AlGa₂Pt₂ (P3̄m1) (on the lattice of Ni2Ga2Al) was studied in DFT (PBEsol), where its DOS near EF (about ±0.2 eV) equals 0.157 states/eV per atom, its intraband plasma frequency ωp (isotropic average) equals 6.125 eV, its unscreened plasma energy in the basal plane equals 6.491 eV, its c-axis Drude plasma frequency equals 5.317 eV, its ρ × λ (directional average) equals 14.68 10⁻¹⁶ Ω m² and its ab-plane ρ × λ equals 13.02 10⁻¹⁶ Ω m².
ZrTa₅C₃ (P3m1) was studied in DFT (PBEsol), where its DOS near EF (about ±0.2 eV) equals 0.431 states/eV per atom.
Ni2Si (Fm-3m) (on the lattice of Ir2Si) was studied in r2SCAN+rVV10, where its DOS near EF (about ±0.2 eV) equals 0.563 states/eV per atom, its average vF equals 5.182 10⁵ m/s, its spin polarization near EF equals 25.96 % and its largest atomic spin magnetic moment equals 0.206 μB.
Within WC, BaInGa2Ge (Imm2) is found to have a DOS near EF (about ±0.2 eV) of 0.329 states/eV per atom.
Within hybrid DFT (HSE06), trigonal BaSi2 (P-3m1) (+0.75% biaxial strain in the (10-10) plane) is found to have a DOS near EF (about ±0.2 eV) of 0.196 states/eV per atom, an average vF of 6.072 10⁵ m/s, a ΔE vs. the undeformed cell of 0.933 meV/atom and a direction-averaged in-plane stress σip (positive for tension) of 0.814 GPa.
MnNb₅ (Cmmm) was studied in hybrid DFT (HSE06), where its DOS near EF (about ±0.2 eV) equals 0.774 states/eV per atom, its Hill shear modulus equals 39.44 GPa, its Hill Young's modulus EH equals 110.5 GPa, its ν_VRH equals 0.402, its polycrystalline longitudinal sound velocity equals 5.269 km/s and its transverse wave speed cT in a polycrystalline solid equals 2.137 km/s.
Within SCAN+rVV10, Au2In2BiSb (P-4m2) is found to have a DOS near EF (about ±0.2 eV) of 0.317 states/eV per atom.
Within LDA+SOC, PtCo (P4/nmm) is found to have a DOS near EF (about ±0.2 eV) of 1.044 states/eV per atom, a largest atomic spin magnetic moment of 1.694 μB and a magnitude of the largest atomic orbital magnetic moment of 0.052 μB. Measurements on PtCo (CuAuI type, P4/mmm) find an ordered moment of 1.6 μB (for Co, ordered).
Pb₂GeSn (Pmm2) was studied in SOGGA11, where its DOS near EF (about ±0.2 eV) equals 0.286 states/eV per atom.
AlAgSr₂ (P4/mmm) was studied in DFT (PBEsol) (remark: doubtful), where its DOS near EF (about ±0.2 eV) equals 0.699 states/eV per atom.
RuAl5 (Pmmm) was studied in optPBE-vdW, where its DOS near EF (about ±0.2 eV) equals 0.410 states/eV per atom.
AuV₂ (C2/m) (-0.8% uniaxial strain along [001]) was studied in optB86b-vdW, where its DOS near EF (about ±0.2 eV) equals 1.015 states/eV per atom.
Within hybrid DFT (HSE06), AlCuIrTi (F4̄3m) is found to have a DOS near EF (about ±0.2 eV) of 0.648 states/eV per atom and an average vF of 3.688 10⁵ m/s.
Cu₂Au₃Zr₃ (P6̄2m) was studied in WC, where its DOS near EF (about ±0.2 eV) equals 1.005 states/eV per atom.
Al₃Pt (P3̄m1) (on the lattice of CuAl3) was studied in SG4, where its DOS near EF (about ±0.2 eV) equals 0.387 states/eV per atom, its average vF equals 7.767 10⁵ m/s, its intraband plasma frequency ωp (isotropic average) equals 7.889 eV, its unscreened plasma energy in the basal plane equals 7.162 eV, its c-axis Drude plasma frequency equals 9.170 eV and its ρ × λ (directional average) equals 8.396 10⁻¹⁶ Ω m².
AgLaY (Cmcm) (on the lattice of MgLaY) was studied in HSE03+SOC, where its DOS near EF (about ±0.2 eV) equals 1.082 states/eV per atom.